[PET-MAD-S 1.6+D3(BJ) (machine-learned potential)] half-Heusler yttrium platinum bismuthide, uniaxial [111] strain of +1%: atomic volume = 24.7 Å³/atom
[DFT-PBEsol] Na₃NbO₈ in I4̄2m, no. 121: atomic volume = 12.2 Å³/atom
[DFT-PBEsol] Nb2O5 in Cmmm, -1% uniaxial strain along [001]: a = 3.834 Å, cell parameter along the b axis = 13.04 Å, cell length c = 3.815 Å, density ρ = 4.630 g/cm^3, average nearest-neighbor distance ⟨dNN⟩ = 1.926 Å, shortest center-to-vertex distance in the Nb coordination polyhedron = 1.899 Å; vs measured: unstrained Nb2O5 (phase not stated): density 4.46 g/cm³
[DFT (LDA)] Sn₂SSe₂Te, freestanding sheet: calculated E_gap = 0.00 eV
[PET-OMat-S (machine-learned potential)] CuPt-ordered In₀.₅Ga₀.₅Sb, -1% (112̄0) biaxial strain: atomic volume = 32.9 Å³/atom
[DFT-r2SCAN] SnV2S6, sheet, on the lattice of SnPt2S6: magnetic moment per atom = 0.22 Bohr magnetons per atom
[HSE06@PBE] CaPbHf₂O₆ in Amm2, no. 38: calculated E_gap = 4.46 eV
[MACE-MPA-0 (machine-learned potential)] HfTaO₄ in Cmmm, no. 65: lowest ω_opt(Γ) (< 0 if imaginary) = 78.65 1/cm